First-principles data

non-crystalline In–Ga–Zn oxide with [In]:[Ga]:[Zn] = 10:1:1, O atom (bonded to 4 In at 2.13 to 2.25 Å), melt-quench model no. 1, without defects by HSE06 on r2SCAN geometries (remark: such values missed their lab check; a learned potential made the glass; the sign means little, as η is near 1) → quadrupole coupling C_Q of ¹⁷O 2.79 MHz
InGaZnO4 with an amorphous structure, O atom (bonded to 1 Ga and 2 Zn; 3.07 Å from the defect) at an O vacancy holding two H (charge 0; as two H on metals; the missing O was bonded to 1 Ga and 2 Zn; nearest metals Zn at 1.5 Å, Zn at 2.7 Å, Zn at 2.8 Å, Zn at 3.5 Å and Ga at 3.5 Å) by r2SCAN (remark: such values missed their lab check; a learned potential made the glass; the structure isn't a minimum in HSE06; includes a lasting rearrangement of the glass) → quadrupole coupling C_Q of ¹⁷O -2.46 MHz, field-gradient asymmetry η 0.42
amorphous In-Ga-Zn oxide (In:Ga:Zn = 2:1:1), O atom (neighbours Ga at 1.84 Å (which has 4 O), In at 2.15 Å (5 O), In at 2.16 Å (6 O); 3.11 Å from the defect) at an O vacancy holding one H (charge -1; as H on metal; the missing O was bonded to 2 In and 1 Ga; nearest metals Ga at 1.5 Å, In at 1.7 Å, In at 2.3 Å, Ga at 3.8 Å and In at 3.9 Å) by r2SCAN (remark: such values missed their lab check; a learned potential made the glass; metals trap two of the electrons, and in HSE06 such forms are almost never as stable as charge +1) → quadrupole coupling C_Q of ¹⁷O -4.01 MHz, field-gradient asymmetry η 0.77
indium zinc oxide (amorphous, 2 In per 1 Zn), O atom (bonded to 4 In; 3.28 Å from the defect) at interstitial H (charge -1; as H on metal; nearest metals In at 1.9 Å, In at 1.9 Å, In at 3.0 Å, In at 3.1 Å and In at 3.4 Å) by r2SCAN (remark: such values missed their lab check; a learned potential made the glass; the structure isn't a minimum in HSE06; usually not the lowest form at this charge) → quadrupole coupling C_Q of ¹⁷O 2.66 MHz, field-gradient asymmetry η 0.59
non-crystalline In–Ga–Zn oxide with [In]:[Ga]:[Zn] = 5:1:3, O atom (of a hydroxyl; neighbours Zn at 2.00 Å (which has 3 O), Zn at 2.11 Å (4 O), Zn at 2.16 Å (5 O); H at 0.991 Å; 0.99 Å from the defect) at interstitial H (charge -1; as a hydroxyl; nearest metals Zn at 2.3 Å, Zn at 2.6 Å, Zn at 2.6 Å, In at 2.7 Å and Ga at 3.0 Å) by r2SCAN (remark: such values missed their lab check; a learned potential made the glass; it may ionize in a larger cell; metals trap two of the electrons, and in HSE06 such forms are almost never as stable as charge +1) → quadrupole coupling C_Q of ¹⁷O -4.68 MHz, field-gradient asymmetry η 0.32
non-crystalline In–Ga–Zn oxide with [In]:[Ga]:[Zn] = 2:1:3, O atom (bonded to 3 In and 1 Ga; 3.50 Å from the defect) at interstitial H (charge -1; as a hydroxyl; nearest metals Zn at 2.4 Å, Ga at 2.5 Å, In at 2.7 Å, In at 2.7 Å and In at 2.7 Å) by r2SCAN (remark: such values missed their lab check; a learned potential made the glass; metals trap two of the electrons, and in HSE06 such forms are almost never as stable as charge +1; includes a lasting rearrangement of the glass; the sign means little, as η is near 1) → quadrupole coupling C_Q of ¹⁷O 2.88 MHz, field-gradient asymmetry η 0.93
amorphous In-Ga-Zn oxide (In:Ga:Zn = 1:1:2), O atom (bonded to 1 In, 1 Ga and 2 Zn; 3.74 Å from the defect) at an O vacancy (charge 0; the missing O was bonded to 1 In and 2 Zn; nearest metals In at 1.8 Å, Zn at 1.8 Å, Zn at 2.2 Å, Zn at 2.8 Å and In at 3.4 Å) by LAK on r2SCAN geometries (remark: such values missed their lab check; a learned potential made the glass) → quadrupole coupling C_Q of ¹⁷O -3.11 MHz
non-crystalline In–Ga–Zn oxide with [In]:[Ga]:[Zn] = 1:3:2, O atom (bonded to 1 In, 1 Ga and 1 Zn at 1.82 to 2.09 Å), melt-quench model no. 2, without defects by LAK on r2SCAN geometries (remark: such values missed their lab check; a learned potential made the glass) → quadrupole coupling C_Q of ¹⁷O 4.94 MHz
indium zinc oxide (amorphous, 1 In per 2 Zn), O atom (neighbours Zn at 1.95 Å (which has 4 O), In at 2.02 Å (5 O), In at 2.04 Å (4 O); 2.39 Å from the defect) at an O vacancy (charge +2; the missing O was bonded to 3 In and 1 Zn; nearest metals In at 2.3 Å, Zn at 2.5 Å, In at 2.7 Å, In at 3.2 Å and In at 3.3 Å) by LAK on r2SCAN geometries (remark: such values missed their lab check; a learned potential made the glass) → quadrupole coupling C_Q of ¹⁷O 5.06 MHz, field-gradient asymmetry η 0.47
non-crystalline In–Ga–Zn oxide with [In]:[Ga]:[Zn] = 2:1:2, O atom (bonded to 3 Zn at 1.90 to 1.92 Å), melt-quench model no. 2, without defects by LAK on r2SCAN geometries (remark: such values missed their lab check; a learned potential made the glass) → quadrupole coupling C_Q of ¹⁷O 3.02 MHz
indium gallium oxide (amorphous, 2 In per 1 Ga), O atom (bonded to 3 In and 1 Ga at 1.97 to 2.25 Å), melt-quench model no. 2, without defects by LAK on r2SCAN geometries (remark: such values missed their lab check; a learned potential made the glass) → quadrupole coupling C_Q of ¹⁷O 2.22 MHz
In2O3 with an amorphous structure, O atom (bonded to 4 In; 3.26 Å from the defect) at an O vacancy holding one H (charge +1; as H on metal; the missing O was bonded to 4 In; nearest metals In at 1.9 Å, In at 2.2 Å, In at 2.3 Å, In at 2.5 Å and In at 3.7 Å) by r2SCAN (remark: such values missed their lab check; a learned potential made the glass; the sign means little, as η is near 1) → quadrupole coupling C_Q of ¹⁷O -2.92 MHz, field-gradient asymmetry η 0.93